| Crystal | Symmetry | System | Method | Result |
|---|---|---|---|---|
| Cd2SF2 | P-3m1 | (01-11) surface | r²SCAN+rVV10 | surface energy γ 0.6 J/m² |
| RbNaMoO4 | I-4 | - | r2SCAN | calculated band gap Eg 5.0 eV |
| Sc3TiGeAs3 | Pm-3m | - | r²SCAN+rVV10 | D_calc 5.11 g cm⁻³; decomposition energy (negative if stable) 180 meV/atom; crystal binding energy relative to isolated atoms 5.05 eV atom⁻¹; D(EF) 0.36 per eV per atom |
| Sc2OsZn | Fm-3m | (110) surface | r²SCAN+rVV10 | workfunction 3.9 eV |
| SnMg2 (C1) at Mg richness 0.25 | - | - | VASP (PBEsol) | share of {100} facets 0.000 %; average work function 3.40 eV; work function variability 0 meV; mean surface stress τ 0.0768 N/m |
| CsBaScGe2O7 | P-1 | - | r2SCAN | V/N 15 Å^3/atom |
| SiO2: α-quartz with 2 H added, in charge state +2, structure 267abf | - | - | Our DFT code (PBEsol) | energy relative to the starting structure -0.85 eV |
| InSe: monolayer InSe with 3 S added and 1 Se removed, structure 7a15b4 | - | - | r2SCAN | energy relative to the starting structure -2.53 eV |
| NaTlBeF4 | I-4 | - | r2SCAN | V/N 16 Å^3/atom |
| CuMgF4 | Cmmm | - | r2SCAN | formation energy from the elements -2.8 eV atom⁻¹ |
| ordered NbO2Br0.5Cl0.5 | Pmn2_1 | - | r²SCAN+rVV10 | V/N 17 Å^3/atom |
| NiCu3As2 | P4mm | - | r2SCAN | formation energy from the elements 0.0 eV atom⁻¹ |